First-principles data

compound, space group, case, functional, WF [eV], expt.
InSb-IV, Cmcm, (100) surface, r2SCAN+rVV10, 4.27, "InSb (zinc blende, F-43m): work function = 4.77 eV"
orthorhombic LaRuB₄, Pbam, (110) facet, r2SCAN meta-GGA, 2.69, -
LuTaP2, P63/mmc, (11-22) surface, r2SCAN meta-GGA, 4.00, -
C40 TaSi2, P6422, (10-12) surface, r2SCAN meta-GGA, 4.87, TaSi2 (P6222): work function = 4.71 eV (298 K)
orthorhombic Rb₃Au₇, Cmmm, (110) facet, r2SCAN meta-GGA, 2.57, -
tetragonal HoNiZnSi₂, I-4m2, "(110) facet, spin polarisation off", r2SCAN meta-GGA, 4.20, -
trigonal Y₃Te₂Se, P-3m1, (01-12) facet, r2SCAN meta-GGA, 3.01, -
tetragonal Pd₅AgHg₂, P4/mmm, (112) facet, r2SCAN meta-GGA, 4.74, -